Computed values

1. GeMoN4 (R3m), temperature: 300, grain: 20: DFT-HSE06 lattice thermal conductivity along c at 300 K by the Boltzmann equation in HSE06 114.79 W/(m K)
2. AlGe2P (R3m), temperature: 300: DFT-HSE06 lattice thermal conductivity along c at 300 K by the Boltzmann equation in HSE06 36.83 W/(m K), rise in the lattice thermal conductivity in HSE06 at 300 K with one isotope of each element 11.5 %
3. body-centered tetragonal zinc monoxide, temperature: 300: DFT-HSE06 lattice thermal conductivity along c at 300 K by the Boltzmann equation in HSE06 36.81 W/(m K); vs measured: ZnO (P63mc): thermal conductivity = 54 W/(m K) (single crystal, along c, 300 K)
4. MgAl2SiP4 (I-4), temperature: 300: DFT-HSE06 lattice thermal conductivity along c at 300 K by the Boltzmann equation in HSE06 40.43 W/(m K)
5. Hf3V4O16 (P-1), temperature: 300: DFT-HSE06 lattice thermal conductivity along c at 300 K by the Boltzmann equation in HSE06 2.03 W/(m K)
6. ilmenite-type magnesium metagermanate, temperature: 300, grain: 20: DFT-HSE06 lattice thermal conductivity along c at 300 K by the Boltzmann equation in HSE06 13.97 W/(m K)
7. BaMgNi2O6 (R-3), temperature: 300: DFT-HSE06 lattice thermal conductivity along c at 300 K by the Boltzmann equation in HSE06 7.63 W/(m K)
8. rutile SnO2 (P42/mnm), temperature: 300: DFT-HSE06 lattice thermal conductivity along c at 300 K by the Boltzmann equation in HSE06 61.30 W/(m K); vs measured: thermal conductivity = 51.4 W/(m K) (tetragonal, single crystal, along c, 298 K, laser flash)
9. ZnBeTe2 (P-4m2), temperature: 300: DFT-HSE06 lattice thermal conductivity along c at 300 K by the Boltzmann equation in HSE06 8.13 W/(m K), rise in the lattice thermal conductivity in HSE06 at 300 K with one isotope of each element 12.4 %
10. platinous sulfide (P42/m), temperature: 300: DFT-HSE06 lattice thermal conductivity along c at 300 K by the Boltzmann equation in HSE06 38.99 W/(m K)
11. LaZnSnH (P3m1), temperature: 300: DFT-HSE06 lattice thermal conductivity along c at 300 K by the Boltzmann equation in HSE06 4.31 W/(m K)
12. orthorhombic dibarium silicate, temperature: 300: DFT-HSE06 lattice thermal conductivity along c at 300 K by the Boltzmann equation in HSE06 0.77 W/(m K)